Hf3GeSi4O16 [P1] by DFT (PBE) (remark: doubtful: it includes the strain energy of another functional's geometry) => ΔH_mix relative to HfSiO4 (P21) and GeSiO4 (P21) -2.613 meV atom⁻¹